Computed values

| crystal | symmetry | system | method | remark | result | measured |
|---|---|---|---|---|---|---|
| SnO2 | P3221 | - | GLLB-SC | - | theoretical smallest direct gap 4.120 eV | SnO2 (tetragonal, P42/mnm): band gap 3.6 eV |
| Ge2SeTe | P4/mmm | at 1.5 GPa | PET-MAD-S 1.6 (machine-learned potential) | without LO-TO splitting | highest zone-center phonon frequency 90 cm-1 | - |
| TiSn2S3Se3 | - | sheet | LDA | doubtful | ionization energy 6.34 eV | - |
| CsCl-type OsSi | - | - | GGA-PBE | - | formation energy -0.32 eV/atom | OsSi (P213): formation enthalpy -65.2 kJ/mol (298 K) |